First-principles data

With rev-vdW-DF2, we obtain for orthorhombic mercuric oxide a ΔE relative to P3221 of -1.17 meV/atom.